With r²SCAN, we obtain for AgSn2Se3 in Immm, no. 71 ((001)-plane biaxial strain: -1%) a density of states within about 0.2 eV of the Fermi level of 0.328 states/eV per atom, an energy relative to the unstrained cell of 1.506 meV/atom and a mean in-plane stress, positive in tension of -0.991 GPa.

With PBEsol, we obtain for WSi2 in Cmcm, no. 63 a density of states within about 0.2 eV of the Fermi level of 0.310 states/eV per atom.

With HSE06, we obtain for Ca4Ni4Ga in C2/m, no. 12 a density of states within about 0.2 eV of the Fermi level of 0.384 states/eV per atom.

Calculations on Ni5Ag2Sb in I4/mmm, no. 139 with OFR2 yield a density of states within about 0.2 eV of the Fermi level of 0.759 states/eV per atom.